Calculated properties

DFT-PBE gives TaNbO₅ (P2₁/m) (+1.5% biaxial strain in the (001) plane) a longest Nb–X distance (X = first-shell neighbor) of 2.276 Å and a strain along the (001) plane normal of -0.973 %. DFT-PBEsol predicts that VNbO₄ (Cmmm) (+1.2% biaxial strain in the (001) plane) has a longest Nb–X distance (X = first-shell neighbor) of 2.013 Å and a strain along the (001) plane normal of -1.055 %. DFT-PBE predicts that TiNbAl₆ (Cmmm) has a longest Nb–X distance (X = first-shell neighbor) of 2.896 Å. DFT-r2SCAN gives Hf₂Ta₃NbC₆ (Pm) (-3% biaxial strain in the (001) plane) a longest Nb–X distance (X = first-shell neighbor) of 2.226 Å and a strain along the (001) plane normal of 1.950 %. PBE+D3(BJ) predicts that NbMo₃S₈ (Imm2) has a longest Nb–X distance (X = first-shell neighbor) of 2.443 Å. DFT-r2SCAN predicts that TaNb₃Se₈ (P2/m) (+1% biaxial strain in the (100) plane) has a longest Nb–X distance (X = first-shell neighbor) of 2.682 Å and a strain along the (100) plane normal of -0.929 %. DFT-PBEsol predicts that TiNbMoSi₆ (P2) (+1.2% biaxial strain in the (001) plane) has a longest Nb–X distance (X = first-shell neighbor) of 2.768 Å and a strain along the (001) plane normal of -0.484 %. DFT-PBE gives Pb₃HfNb₂O₉ (Cmmm) (+2% uniaxial strain along [010]) a longest Nb–X distance (X = first-shell neighbor) of 2.065 Å and an average transverse strain of -0.704 %. PBE+D3(BJ) predicts that NbS₂Cl₂ (C2/m) (-1.2% uniaxial strain along [001]) has a longest Nb–X distance (X = first-shell neighbor) of 2.874 Å and an average transverse strain of 0.214 %. PBE+D3(BJ) predicts that NbMoSn₂S₈ (Pmm2) (+2.25% biaxial strain in the (010) plane) has a longest Nb–X distance (X = first-shell neighbor) of 2.487 Å and a strain along the (010) plane normal of -1.328 %. DFT-PBEsol predicts that TaNbB₂ (Amm2) has a longest Nb–X distance (X = first-shell neighbor) of 2.557 Å. DFT-PBEsol gives HfNb2TiO8 (Cmm2) (+4.5% biaxial strain in the (010) plane) a longest Nb–X distance (X = first-shell neighbor) of 2.235 Å and a strain along the (010) plane normal of -1.983 %. DFT-PBEsol gives Ta₃NbO₁₀ (Amm2) (+1.5% uniaxial strain along [100]) a longest Nb–X distance (X = first-shell neighbor) of 2.002 Å and an average transverse strain of -0.148 %. PBE+D3(BJ) predicts that NbWMo₂S₈ (Imm2) has a longest Nb–X distance (X = first-shell neighbor) of 2.450 Å. DFT-PBE predicts that Nb₂CoAlS₂ (Pm) (-0.5% uniaxial strain along [100]) has a longest Nb–X distance (X = first-shell neighbor) of 2.797 Å and an average transverse strain of 0.119 %. DFT-PBE predicts that ScNbO₄ (Cmmm) (+2.4% biaxial strain in the (010) plane) has a longest Nb–X distance (X = first-shell neighbor) of 2.043 Å and a strain along the (010) plane normal of -1.139 %. DFT-r2SCAN predicts that NbTaRuCo5 (Pmm2) (at 7.5 GPa) has a longest Nb–X distance (X = first-shell neighbor) of 2.597 Å and a ΔV/V of -2.623 %. DFT-PBE predicts that YNbO₄ (P2₁/c) (-1.2% uniaxial strain along [001]) has a longest Nb–X distance (X = first-shell neighbor) of 2.061 Å and an average transverse strain of 0.396 %. DFT-PBE predicts that TaNbP2 (C2) (-0.5% biaxial strain in the (010) plane) has a longest Nb–X distance (X = first-shell neighbor) of 2.540 Å and a strain along the (010) plane normal of 0.463 %. DFT-r2SCAN gives Nb₂V₂CN₃ (Imm2) (+1.5% uniaxial strain along [001]) a longest Nb–X distance (X = first-shell neighbor) of 2.227 Å and an average transverse strain of -0.334 %. DFT-PBEsol predicts that TaNbN2 (Imm2) (+2.4% biaxial strain in the (001) plane) has a longest Nb–X distance (X = first-shell neighbor) of 2.259 Å and a strain along the (001) plane normal of -1.296 %. DFT-PBEsol gives Nb2O5 (Pmm2) (-1% biaxial strain in the (010) plane) a longest Nb–X distance (X = first-shell neighbor) of 2.290 Å and a strain along the (010) plane normal of 0.650 %. DFT-r2SCAN gives NbMo₃ (Cmmm) (-2% uniaxial strain along [010]) a longest Nb–X distance (X = first-shell neighbor) of 2.828 Å and an average transverse strain of 0.659 %. DFT-PBE predicts that Li2BiNbO6 (Amm2) (+1.5% uniaxial strain along [010]) has a longest Nb–X distance (X = first-shell neighbor) of 2.004 Å and an average transverse strain of -0.411 %.